First-principles data

We ran r2SCAN on the (010) surface of GeSi2N4 (P21/m) (5.9 Å film) and found that its electron affinity χ is 4.38 eV.
We ran PBE on the (11-20) surface of PdAuSn2 (P-3m1) (6.4 Å film) and found that its work function is 4.16 eV.